triclinic Sb12P2Se14Te7 (space group P1), middle one of the dopant pairs | HSEsol+SOC | theoretical widest gap near the Fermi level 0.508 eV | theoretical gap between filled and empty levels 0.508 eV